DFT results

The (100) surface of iridarsenite (IrAs2) (P21/c) was studied in r2SCAN, where its adsorption energy of whole H2 in r2SCAN equals -0.14 eV. Within r2SCAN, Ga2AuTb (Cmcm, #63) (remark: 4f moments left out) is found to have a net magnetic moment of 0.00 μB per atom.